DFT results

- ZrVC [C2/m]: r2SCAN cell volume per atom 14.0 Å^3/atom
- CdMg3ZnS2Te3 [Cm]: PET-OMAD-S+D3(BJ) (machine-learned potential) cell volume per atom 26.8 Å^3/atom
- LiYTe2 [R-3m]: PET-OMAD-S (machine-learned potential) cell volume per atom 27.5 Å^3/atom
- NaLiBe2Sb2 [C2/m]: PBEsol cell volume per atom 19.4 Å^3/atom
- RhAl3S6 [R-3]: vdW-DF2 cell volume per atom 19.0 Å^3/atom
- Mg2PtCu [Fm-3m]: SCAN+rVV10 cell volume per atom 14.8 Å^3/atom
- Sc4Au6CuPd [I4mm]: HSE06 cell volume per atom 17.8 Å^3/atom
- Ta7Ir [I4/mmm]: SevenNet-0 (machine-learned potential) cell volume per atom 17.6 Å^3/atom
- Cu2HgSnSTe2Se [Cm]: r2SCAN cell volume per atom 26.5 Å^3/atom
- Cd4SSeTe2 [Amm2]: r2SCAN0 cell volume per atom 30.6 Å^3/atom
- ZrW3B4 [Pmm2]: r2SCAN cell volume per atom 11.0 Å^3/atom
- Cs2HfCl4Br2 [I4/mmm]: PET-OMAD-S (machine-learned potential) cell volume per atom 32.1 Å^3/atom